Computed values

1. bare W(110), reaction Hf(NEtMe)4 → Hf(NEtMe)3* + NEtMe* (Hf(NEtMe)4 = tetrakis(ethylmethylamido)hafnium) at a full inhibitor layer of butanethiol (bound by BuSH → C4H9S* + ½ H2; 6.1 per nm²), less one molecule per cell,, 1.48 nm² cell: optB88-vdW//r2SCAN+rVV10 (remark: not checked against measurements; from a constrained structure, not a true saddle; the reference layer relaxed to a lower form) ΔETS (vs. separated reactants) 6.18 eV, surface reaction barrier starting from the adsorbed state 7.14 eV, change in transition-state energy due to the inhibitor (inhibited − uninhibited, most favorable site on each) 8.86 eV
2. bare Cu(110), reaction [C6H5N]H* + Hf(NMe2)4 → [C6H5N]Hf(NMe2)3* + HNMe2 (Hf(NMe2)4 = tetrakis(dimethylamido)hafnium) at a full inhibitor layer of aniline (bound by aniline → C6H6N* + ½ H2; 3.7 per nm²), 1.08 nm² cell: r2SCAN+rVV10 (remark: not checked against measurements; a lower path may exist; an unconfirmed saddle) ΔETS (vs. separated reactants) 1.11 eV, surface reaction barrier starting from the adsorbed state 1.90 eV
3. bare TiN(100), reaction Ru(tmm)(CO)3 → Ru(tmm)(CO)2* + CO* (Ru(tmm)(CO)3 = tricarbonyl(trimethylenemethane)ruthenium) at a full inhibitor layer of 1,2-ethanedithiol (bound by ethanedithiol → C2H5S2* + ½ H2; 3.4 per nm²), 1.78 nm² cell: r2SCAN+rVV10 (remark: not checked against measurements; an unconfirmed saddle; the reference layer relaxed to a lower form) ΔETS (vs. separated reactants) 1.26 eV, change in transition-state energy due to the inhibitor (inhibited − uninhibited, most favorable site on each) 2.03 eV
4. amorphous HfO2 with 6.7 OH per nm², reaction Hf(NMe2)4 → HfC8H24N4(H)* (in which the surface's O-H bond parts, with what it took from the surface in brackets; Hf(NMe2)4 = tetrakis(dimethylamido)hafnium) at a full inhibitor layer of 1-octanethiol (bound by OctSH + OH* → C8H17S* + H2O; 4.2 per nm²), less one molecule per cell,, 1.19 nm² cell: optB88-vdW//r2SCAN+rVV10 (remark: not checked against measurements; from a constrained structure, not a true saddle; one patch of a glass that a learned potential made; the top may be a constrained point on the way into the layer) ΔETS (vs. separated reactants) -0.40 eV, surface reaction barrier starting from the adsorbed state 0.67 eV